First-principles data

Crystal & Symmetry & Functional & Result \\
\hline
Cs3BiU2S9 & P-3m1 & r2SCAN+rVV10 & occupation n_5p per Cs atom 6.0; occupied Cs 5p band center relative to the valence band maximum -7.31 eV; occupation n_6s per Bi atom 1.9; occupied Bi 6s band center relative to the valence band maximum -10.35 eV; occupation n_6p per Bi atom 2.1; occupation n_6d per U atom 3.0 \\
NbCrPd$_6$ & P4/mmm & r²SCAN & occupation n_4d per Nb atom 3.9; band center ε_4d − E$_F$ of occupied Nb states -3.31 eV; occupation n_3d per Cr atom 4.8; band center ε_3d − E$_F$ of occupied Cr states -1.51 eV; occupation n_4d per Pd atom 9.3; band center ε_4d − E$_F$ of occupied Pd states -3.11 eV \\
Zr$_2$CoGa$_2$ & C2/m & r²SCAN & occupation n_4p per Ga atom 2.5; band center ε_4p − E$_F$ of occupied Ga states -2.51 eV \\
Tl$_3$Pu$_2$Br$_8$ & C2/m & r2SCAN+U & occupation n_6s per Tl atom 1.9; band center ε_6s − E$_F$ of occupied Tl states -6.06 eV; occupation n_6p per Tl atom 0.8; occupation n_6d per Pu atom 1.5; occupation n_5f per Pu atom 5.6; band center ε_5f − E$_F$ of occupied Pu states -1.38 eV \\
Rb2CoPdO4 & Amm2 & r2SCAN+U & occupation n_4p per Rb atom 6.0; occupied Rb 4p band center relative to the valence band maximum -10.12 eV; occupation n_3d per Co atom 6.9; occupied Co 3d band center relative to the valence band maximum -4.56 eV; occupation n_4d per Pd atom 8.5; occupied Pd 4d band center relative to the valence band maximum -1.83 eV \\
Y$_2$Ni$_3$Ge$_2$ & C2/m & r²SCAN & occupation n_4d per Y atom 2.2; band center ε_4d − E$_F$ of occupied Y states -2.33 eV; occupation n_3d per Ni atom 8.9; band center ε_3d − E$_F$ of occupied Ni states -1.81 eV; occupation n_4s per Ge atom 1.4; band center ε_4s − E$_F$ of occupied Ge states -9.15 eV \\
NbMnGa & Imma & r²SCAN & occupation n_4p per Ga atom 2.5; band center ε_4p − E$_F$ of occupied Ga states -3.60 eV \\
LiSnO(AsO4) & C2/c & r²SCAN & occupation n_5s per Sn atom 0.6; occupied Sn 5s band center relative to the valence band maximum -6.94 eV; occupation n_5p per Sn atom 0.9; occupied Sn 5p band center relative to the valence band maximum -4.29 eV; occupation n_4s per As atom 0.5; occupied As 4s band center relative to the valence band maximum -8.91 eV \\
LaCu3Zn2 & Cmcm & r²SCAN & occupation n_3d per Zn atom 10; band center ε_3d − E$_F$ of occupied Zn states -7.50 eV \\
TaRu & Cmmm & r²SCAN & occupation n_5d per Ta atom 3.8; band center ε_5d − E$_F$ of occupied Ta states -3.27 eV; occupation n_4d per Ru atom 7.3; band center ε_4d − E$_F$ of occupied Ru states -3.24 eV \\
TlAgCdCl6 & P-31c & r2SCAN+rVV10 & occupation n_6s per Tl atom 1.1; occupied Tl 6s band center relative to the valence band maximum -6.66 eV; occupation n_6p per Tl atom 1.3; occupation n_4d per Ag atom 9.9; occupied Ag 4d band center relative to the valence band maximum -1.63 eV; occupation n_4d per Cd atom 10 \\
Y$_6$CuBi$_2$ & P$\bar{6}$2m & r2SCAN+rVV10 & occupation n_6p per Bi atom 3.8; band center ε_6p − E$_F$ of occupied Bi states -3.16 eV \\
MgRuPdSn & F$\bar{4}$3m & r²SCAN & occupation n_4d per Ru atom 7.9; band center ε_4d − E$_F$ of occupied Ru states -2.10 eV; occupation n_4d per Pd atom 9.4; band center ε_4d − E$_F$ of occupied Pd states -3.97 eV; occupation n_5s per Sn atom 1.3; band center ε_5s − E$_F$ of occupied Sn states -8.80 eV \\
K$_3$PaU$_2$As$_6$ & C2/m & r2SCAN+rVV10 & occupation n_3p per K atom 6.0; occupied K 3p band center relative to the valence band maximum -13.70 eV; occupation n_6d per Pa atom 2.9; occupation n_5f per Pa atom 1.6; occupied Pa 5f band center relative to the valence band maximum -0.63 eV; occupation n_6d per U atom 2.7 \\
PdGeAs4 & P21/c & r²SCAN & occupation n_4d per Pd atom 9.0; band center ε_4d − E$_F$ of occupied Pd states -4.16 eV; occupation n_4s per Ge atom 1.4; band center ε_4s − E$_F$ of occupied Ge states -8.93 eV; occupation n_4p per Ge atom 2.5; occupation n_4s per As atom 1.7 \\
C4H5GdN2O7S & P21/c & r2SCAN+rVV10 & occupation n_5d per Gd atom 1.2; occupied Gd 5d band center relative to the valence band maximum -4.37 eV; occupation n_4f per Gd atom 7.1; occupied Gd 4f band center relative to the valence band maximum -3.06 eV; occupation n_2p per C atom 2.4; occupied C 2p band center relative to the valence band maximum -5.47 eV \\